Calculated properties

Pb3Bi2F12 (P1); DFT-r2SCAN; 6s-projected electron count per Pb site in the occupied bands: 1.9; band center ε_6s − E_VBM of occupied Pb states: -4.30 eV; 6p-projected electron count per Pb site in the occupied bands: 0.7; band center ε_6p − E_VBM of occupied Pb states: -3.12 eV; 6s-projected electron count per Bi site in the occupied bands: 1.8; band center ε_6s − E_VBM of occupied Bi states: -7.41 eV
Au9Ga2Bi (P6/mmm); DFT-r2SCAN; 5d-projected electron count per Au site in the occupied bands: 9.7; normalized first moment of the occupied Au 5d projected density of states about E_F: -4.65 eV; 4s-projected electron count per Ga site in the occupied bands: 1.4; normalized first moment of the occupied Ga 4s projected density of states about E_F: -6.90 eV; 4p-projected electron count per Ga site in the occupied bands: 2.4; normalized first moment of the occupied Ga 4p projected density of states about E_F: -4.69 eV
monoclinic FeC2O4·2H2O; r2SCAN+U+rVV10; 3d-projected electron count per Fe site in the occupied bands: 6.2; band center ε_3d − E_VBM of occupied Fe states: -3.09 eV; 1s-projected electron count per H site in the occupied bands: 0.4; band center ε_1s − E_VBM of occupied H states: -8.80 eV; 2p-projected electron count per C site in the occupied bands: 1.5; band center ε_2p − E_VBM of occupied C states: -7.00 eV
Ba3Pt3In (C2/m); DFT-r2SCAN; 5p-projected electron count per In site in the occupied bands: 2.2; normalized first moment of the occupied In 5p projected density of states about E_F: -3.07 eV
YScGeO5 (C2/c); DFT-r2SCAN; 4p-projected electron count per Ge site in the occupied bands: 1.0; band center ε_4p − E_VBM of occupied Ge states: -4.18 eV; 2p-projected electron count per O site in the occupied bands: 5.0; band center ε_2p − E_VBM of occupied O states: -2.26 eV
SnBi2 (C2/m); r2SCAN+rVV10; 5s-projected electron count per Sn site in the occupied bands: 1.6; normalized first moment of the occupied Sn 5s projected density of states about E_F: -6.86 eV; 5p-projected electron count per Sn site in the occupied bands: 2.4; normalized first moment of the occupied Sn 5p projected density of states about E_F: -2.90 eV; 6s-projected electron count per Bi site in the occupied bands: 1.8; normalized first moment of the occupied Bi 6s projected density of states about E_F: -10.85 eV
Ir5B4 (P6_3/mmc); DFT-r2SCAN; 5d-projected electron count per Ir site in the occupied bands: 7.8; normalized first moment of the occupied Ir 5d projected density of states about E_F: -3.68 eV; 2p-projected electron count per B site in the occupied bands: 2.5; normalized first moment of the occupied B 2p projected density of states about E_F: -5.58 eV
SrLa3Ni (Pm-3m); DFT-r2SCAN; 5d-projected electron count per La site in the occupied bands: 2.3; normalized first moment of the occupied La 5d projected density of states about E_F: -1.23 eV; 4f-projected electron count per La site in the occupied bands: 0.1; normalized first moment of the occupied La 4f projected density of states about E_F: -1.27 eV; 3d-projected electron count per Ni site in the occupied bands: 8.8; normalized first moment of the occupied Ni 3d projected density of states about E_F: -2.38 eV
HfF4·3H2O (P21/c); r2SCAN+rVV10; 2p-projected electron count per F site in the occupied bands: 5.6; band center ε_2p − E_VBM of occupied F states: -2.26 eV
La2AuTe (R-3m); r2SCAN+rVV10; 5d-projected electron count per La site in the occupied bands: 2.1; normalized first moment of the occupied La 5d projected density of states about E_F: -2.41 eV; 4f-projected electron count per La site in the occupied bands: 0.2; normalized first moment of the occupied La 4f projected density of states about E_F: -2.31 eV; 5d-projected electron count per Au site in the occupied bands: 9.5; normalized first moment of the occupied Au 5d projected density of states about E_F: -5.13 eV
BaPTe3 (P2_1/c); r2SCAN+rVV10; 5p-projected electron count per Te site in the occupied bands: 4.6; band center ε_5p − E_VBM of occupied Te states: -1.72 eV
Ti3Ni2Pd2Sb4 (Pm); DFT-r2SCAN; 5s-projected electron count per Sb site in the occupied bands: 1.6; normalized first moment of the occupied Sb 5s projected density of states about E_F: -10.36 eV; 5p-projected electron count per Sb site in the occupied bands: 3.7; normalized first moment of the occupied Sb 5p projected density of states about E_F: -3.85 eV
NiP2O6 (C2/c); r2SCAN+U; 3d-projected electron count per Ni site in the occupied bands: 8.2; band center ε_3d − E_VBM of occupied Ni states: -1.95 eV; 3p-projected electron count per P site in the occupied bands: 1.1; band center ε_3p − E_VBM of occupied P states: -6.27 eV; 2p-projected electron count per O site in the occupied bands: 5.1; band center ε_2p − E_VBM of occupied O states: -3.46 eV
Y2Rh3PdIn2 (P3m1); DFT-r2SCAN; 4d-projected electron count per Y site in the occupied bands: 1.9; normalized first moment of the occupied Y 4d projected density of states about E_F: -2.38 eV; 4d-projected electron count per Rh site in the occupied bands: 8.5; normalized first moment of the occupied Rh 4d projected density of states about E_F: -2.00 eV; 4d-projected electron count per Pd site in the occupied bands: 9.3; normalized first moment of the occupied Pd 4d projected density of states about E_F: -3.12 eV
NaBaFeAmO6 (F-43m); r2SCAN+U; 5f-projected electron count per Am site in the occupied bands: 5.8; band center ε_5f − E_VBM of occupied Am states: -1.81 eV; 2p-projected electron count per O site in the occupied bands: 4.9; band center ε_2p − E_VBM of occupied O states: -2.41 eV
CsLi2TeCl (I4mm); r2SCAN+rVV10; 5p-projected electron count per Cs site in the occupied bands: 6.0; band center ε_5p − E_VBM of occupied Cs states: -8.37 eV; 5s-projected electron count per Te site in the occupied bands: 1.8; band center ε_5s − E_VBM of occupied Te states: -9.36 eV; 5p-projected electron count per Te site in the occupied bands: 5.4; band center ε_5p − E_VBM of occupied Te states: -0.76 eV
Rb2La2CeS6 (C2/m); r2SCAN+rVV10; 4p-projected electron count per Rb site in the occupied bands: 6.0; band center ε_4p − E_VBM of occupied Rb states: -9.76 eV; 5d-projected electron count per La site in the occupied bands: 1.7; 4f-projected electron count per La site in the occupied bands: 0.2; band center ε_4f − E_VBM of occupied La states: -0.61 eV; 5d-projected electron count per Ce site in the occupied bands: 2.1
Tm3Ni6Ga2 (Im-3m); DFT-r2SCAN; 5d-projected electron count per Tm site in the occupied bands: 2.2; normalized first moment of the occupied Tm 5d projected density of states about E_F: -2.55 eV; 3d-projected electron count per Ni site in the occupied bands: 8.9; normalized first moment of the occupied Ni 3d projected density of states about E_F: -2.04 eV; 4s-projected electron count per Ga site in the occupied bands: 1.2; normalized first moment of the occupied Ga 4s projected density of states about E_F: -7.42 eV
PBr5 (Pbcm); r2SCAN+rVV10; 3p-projected electron count per P site in the occupied bands: 2.8; 4p-projected electron count per Br site in the occupied bands: 5.1; band center ε_4p − E_VBM of occupied Br states: -2.29 eV
La2Mg4CoRh (Amm2); DFT-r2SCAN; 4d-projected electron count per Rh site in the occupied bands: 8.7; normalized first moment of the occupied Rh 4d projected density of states about E_F: -2.25 eV
C13H15N3O2S (P-1); r2SCAN+rVV10; 2p-projected electron count per C site in the occupied bands: 2.8; band center ε_2p − E_VBM of occupied C states: -4.63 eV; 1s-projected electron count per H site in the occupied bands: 0.7; band center ε_1s − E_VBM of occupied H states: -5.21 eV; 2p-projected electron count per O site in the occupied bands: 4.8; band center ε_2p − E_VBM of occupied O states: -3.66 eV
Zn4MnTe5 (P3m1); r2SCAN+rVV10; 5p-projected electron count per Te site in the occupied bands: 5.0; band center ε_5p − E_VBM of occupied Te states: -2.58 eV
Y2In2Ga (C2/m); DFT-r2SCAN; 4s-projected electron count per Ga site in the occupied bands: 1.1; normalized first moment of the occupied Ga 4s projected density of states about E_F: -6.66 eV; 4p-projected electron count per Ga site in the occupied bands: 2.3; normalized first moment of the occupied Ga 4p projected density of states about E_F: -2.82 eV
Pd12SnSb3 (P4/mmm); DFT-r2SCAN; 4d-projected electron count per Pd site in the occupied bands: 9.4; normalized first moment of the occupied Pd 4d projected density of states about E_F: -3.15 eV; 5s-projected electron count per Sn site in the occupied bands: 1.4; normalized first moment of the occupied Sn 5s projected density of states about E_F: -8.03 eV; 5p-projected electron count per Sn site in the occupied bands: 2.4; normalized first moment of the occupied Sn 5p projected density of states about E_F: -4.57 eV
ordered Rb1.5Na0.5CrO4 (P-3m1); DFT-r2SCAN; 4p-projected electron count per Rb site in the occupied bands: 6.0; band center ε_4p − E_VBM of occupied Rb states: -8.26 eV; 3d-projected electron count per Cr site in the occupied bands: 3.9; band center ε_3d − E_VBM of occupied Cr states: -3.22 eV; 2p-projected electron count per O site in the occupied bands: 4.8; band center ε_2p − E_VBM of occupied O states: -1.63 eV
Cu2O(AsO4) (Pnnm); DFT-r2SCAN; 2p-projected electron count per O site in the occupied bands: 5.0; normalized first moment of the occupied O 2p projected density of states about E_F: -3.65 eV
NaErP2S6 (P-1); DFT-r2SCAN; 5d-projected electron count per Er site in the occupied bands: 1.7; 3p-projected electron count per P site in the occupied bands: 2.9; 3p-projected electron count per S site in the occupied bands: 4.6; band center ε_3p − E_VBM of occupied S states: -2.24 eV
Sc2HfIr3 (Cmmm); DFT-r2SCAN; 3d-projected electron count per Sc site in the occupied bands: 1.8; normalized first moment of the occupied Sc 3d projected density of states about E_F: -3.22 eV; 5d-projected electron count per Hf site in the occupied bands: 2.9; normalized first moment of the occupied Hf 5d projected density of states about E_F: -3.77 eV; 5d-projected electron count per Ir site in the occupied bands: 8.0; normalized first moment of the occupied Ir 5d projected density of states about E_F: -3.41 eV
Ni3SnSb5 (P2/m); DFT-r2SCAN; 5s-projected electron count per Sb site in the occupied bands: 1.7; normalized first moment of the occupied Sb 5s projected density of states about E_F: -9.45 eV; 5p-projected electron count per Sb site in the occupied bands: 3.3; normalized first moment of the occupied Sb 5p projected density of states about E_F: -3.32 eV
ThRh2Si2 (I4/mmm); DFT-r2SCAN; 6d-projected electron count per Th site in the occupied bands: 2.8; normalized first moment of the occupied Th 6d projected density of states about E_F: -3.08 eV; 5f-projected electron count per Th site in the occupied bands: 0.5; normalized first moment of the occupied Th 5f projected density of states about E_F: -2.32 eV; 4d-projected electron count per Rh site in the occupied bands: 8.3; normalized first moment of the occupied Rh 4d projected density of states about E_F: -3.42 eV
MgPdZn (Imma); DFT-r2SCAN; 4d-projected electron count per Pd site in the occupied bands: 9.6; normalized first moment of the occupied Pd 4d projected density of states about E_F: -3.31 eV; 3d-projected electron count per Zn site in the occupied bands: 10; normalized first moment of the occupied Zn 3d projected density of states about E_F: -7.53 eV
Ac3Pt4Si2 (C2/m); DFT-r2SCAN; 3p-projected electron count per Si site in the occupied bands: 2.8; normalized first moment of the occupied Si 3p projected density of states about E_F: -3.19 eV